Simulation summary

- monoclinic Bi3MnO7 (Pm): r2SCAN+U and HSE06 frequency of the strongest IR mode 345 1/cm, intensity of the strongest IR band 1357 km/mol, total integrated IR intensity 13108 km/mol, highest polar longitudinal optical phonon frequency 671 1/cm